Simulation summary

compound  space group  system  method  electron effective mass [m_e]
ordered Mg0.5Zn0.5GeO3  R3  -  DFT-PBEsol  0.28
Ca2LaTaO6  Pmm2  -  DFT-PBEsol  0.59
AsNa3S4  P-421c  using the Na3AsSe4 cell parameters  DFT-PBE  0.76
ordered MoS0.25Se0.25Te1.5  Pm  -  DFT (LDA)  0.82